Calculated properties

Li4Sc2BiSbS8 (P-1) | LAK (remark: doubtful: it includes the strain energy of another functional's geometry) | enthalpy of mixing ΔH_mix from the C2/m end members Li2ScBiS4 and Li2ScSbS4: 0.972 meV atom⁻¹